DFT results

Compound  Symmetry  Method  X-ray linear dichroism (XLD) at the sulfur K edge [Mb]  Redshift of the first sulfur K-edge peak from the conduction band onset by the Bethe-Salpeter equation [eV]
CsPO2S  P-1  BSE on r2SCAN  0.75  3.0
Ba2HfS4  I4/mmm  BSE on r2SCAN  0.08  -1.1
SrLu2S4  Pnma  BSE on r2SCAN  0.05  -4.3